Computed values

## the gas-phase dissociation Mo(tBu)F5⁺ (in loosely held pieces) → MoF5 + tBu⁺
ωB97M-V//ωB97X-D3(BJ) results
remark: not checked against measurements
energy change on dissociation at 0 K: 0.37 eV

## SiF⁻ formation by gas-phase elimination of atomic F from SiF2⁻
ωB97M-V//ωB97X-D3(BJ) results
remark: not checked against measurements
energy change on dissociation at 0 K: 6.12 eV

## reaction CaS⁺(g) → Ca⁺(g) + S(g)
ωB97M-V//ωB97X-D3(BJ) results
remark: not checked against measurements
energy change on dissociation at 0 K: 2.82 eV

## gas-phase dissociation GaMe(NHtBu)⁺ → Ga(NHtBu)⁺ + CH3
ωB97M-V//ωB97X-D3(BJ) results
remark: not checked against measurements
energy change on dissociation at 0 K: 2.91 eV

## gas-phase dissociation AsH(OMe)⁺ → As(OMe) + H⁺
ωB97M-V//ωB97X-D3(BJ) results
remark: not checked against measurements
energy change on dissociation at 0 K: 8.40 eV

## GeOF⁻(g) → GeO(g) + F⁻(g)
ωB97M-V//ωB97X-D3(BJ) results
remark: not checked against measurements
energy change on dissociation at 0 K: 2.58 eV

## the gas-phase dissociation CoH(CO)4⁺ → Co(CO)4 + H⁺
ωB97M-V//ωB97X-D3(BJ) results
remark: not checked against measurements; the double hybrid and the other functionals disagree; far from the other functionals
energy change on dissociation at 0 K: 8.29 eV

## gas-phase release of a singly charged hydrogen cation from SnH2(NH2)2⁺ to form SnH(NH2)2
ωB97M-V//ωB97X-D3(BJ) results
remark: not checked against measurements
energy change on dissociation at 0 K: 7.98 eV

## SbF⁻ formation by gas-phase elimination of atomic O from SbOF⁻
ωB97M-V//ωB97X-D3(BJ) results
remark: not checked against measurements
energy change on dissociation at 0 K: 4.95 eV

## gas-phase dissociation MoCpH(CO)3⁺ → MoCpH(CO)2⁺ + CO
ωB97M-V//ωB97X-D3(BJ) results
remark: not checked against measurements; far from the other functionals
energy change on dissociation at 0 K: 1.67 eV

## the gas-phase dissociation SnF(NH2)2⁺ → Sn(NH2)2 + F⁺
ωB97M-V//ωB97X-D3(BJ) results
remark: not checked against measurements
energy change on dissociation at 0 K: 13.00 eV

## gas-phase dissociation GeMe2(OMe)⁺ → GeMe2⁺ + OCH3
ωB97M-V//ωB97X-D3(BJ) results
remark: not checked against measurements
energy change on dissociation at 0 K: 4.11 eV

## gas-phase release of a singly charged chlorine cation from RuF2Cl2⁺ to form RuF2Cl
ωB97M-V//ωB97X-D3(BJ) results
remark: not checked against measurements
energy change on dissociation at 0 K: 4.73 eV

## gas-phase dissociation Ir(MeCp)(CO)2⁻ → Ir(CO)2 + MeCp⁻
ωB97M-V//ωB97X-D3(BJ) results
remark: not checked against measurements
energy change on dissociation at 0 K: 2.46 eV

## gas-phase dissociation Hf(NMe2)2(OiPr)⁺ → Hf(NMe2)2⁺ + OiPr
ωB97M-V//ωB97X-D3(BJ) results
remark: not checked against measurements
energy change on dissociation at 0 K: 5.44 eV

## gas-phase dissociation SiMe2(OMe)2⁺ → SiMe2(OMe)⁺ + OCH3
ωB97M-V//ωB97X-D3(BJ) results
remark: not checked against measurements
energy change on dissociation at 0 K: 1.78 eV

## gas-phase dissociation ZrCl(OEt)⁺ → Zr(OEt)⁺ + Cl
ωB97M-V//ωB97X-D3(BJ) results
remark: not checked against measurements
energy change on dissociation at 0 K: 4.71 eV

## the gas-phase dissociation ZnMe(NiPr2)⁺ → Zn(NiPr2) + CH3⁺
ωB97M-V//ωB97X-D3(BJ) results
remark: not checked against measurements
energy change on dissociation at 0 K: 6.00 eV

## gas-phase dissociation Ag(dmae)⁻ (rearranged) → Ag + dmae⁻, dmae: 2-dimethylaminoethoxo
ωB97M-V//ωB97X-D3(BJ) results
remark: not checked against measurements
energy change on dissociation at 0 K: 1.35 eV

## removal of one neutral chlorine atom from IrCl(PF3)2⁺ in vacuum to leave Ir(PF3)2⁺
ωB97M-V//ωB97X-D3(BJ) results
remark: not checked against measurements
energy change on dissociation at 0 K: 3.05 eV

## the gas-phase dissociation HfHF⁻ → HfF + H⁻
ωB97M-V//ωB97X-D3(BJ) results
remark: not checked against measurements
energy change on dissociation at 0 K: 2.54 eV

## the gas-phase dissociation GaMe2(OSiH3)⁻ → GaMe(OSiH3) + CH3⁻
ωB97M-V//ωB97X-D3(BJ) results
remark: not checked against measurements
energy change on dissociation at 0 K: 3.39 eV

## gas-phase dissociation PH2Ph⁺ → PHPh + H⁺
ωB97M-V//ωB97X-D3(BJ) results
remark: not checked against measurements
energy change on dissociation at 0 K: 8.39 eV

## the gas-phase dissociation NbBr2⁻ → NbBr + Br⁻
ωB97M-V//ωB97X-D3(BJ) results
remark: not checked against measurements; a ground state's spin is unsure
energy change on dissociation at 0 K: 2.66 eV

## gas-phase dissociation Si(NMe2)(OMe)3⁺ → Si(OMe)3⁺ + NMe2
ωB97M-V//ωB97X-D3(BJ) results
remark: not checked against measurements
energy change on dissociation at 0 K: 2.72 eV

## gas-phase dissociation ZnCl(dmae)⁻ → ZnCl⁻ + dmae, dmae: 2-dimethylaminoethoxo
ωB97M-V//ωB97X-D3(BJ) results
remark: not checked against measurements
energy change on dissociation at 0 K: 2.26 eV

## gas-phase dissociation Fe(allyl)⁺ → Fe + allyl⁺
ωB97M-V//ωB97X-D3(BJ) results
remark: not checked against measurements; a ground state's spin is unsure; spin-contaminated
energy change on dissociation at 0 K: 2.73 eV

## gas-phase dissociation Nb(NMe2)4⁻ → Nb(NMe2)3 + NMe2⁻
ωB97M-V//ωB97X-D3(BJ) results
remark: not checked against measurements; a ground state's spin is unsure; the ion is at best metastable
energy change on dissociation at 0 K: 2.86 eV

## gas-phase dissociation Mg(allyl)2⁺ → Mg(allyl)⁺ + allyl
ωB97M-V//ωB97X-D3(BJ) results
remark: not checked against measurements
energy change on dissociation at 0 K: 1.59 eV

## the gas-phase dissociation Ni(CO)2(CNMe)⁺ → Ni(CO)(CNMe)⁺ + CO, CNMe: methyl isocyanide
ωB97M-V//ωB97X-D3(BJ) results
remark: not checked against measurements; far from the other functionals; the double hybrid and the other functionals disagree
energy change on dissociation at 0 K: 0.83 eV

## gas-phase release of a singly charged oxygen cation from GaOF⁺ to form GaF
ωB97M-V//ωB97X-D3(BJ) results
remark: not checked against measurements
energy change on dissociation at 0 K: 5.94 eV

## F⁺ loss from the rearranged gas-phase CH2FO⁺ ion to give HCHO, parent molecule: fluoromethoxy radical
ωB97M-V//ωB97X-D3(BJ) results
remark: not checked against measurements
energy change on dissociation at 0 K: 12.15 eV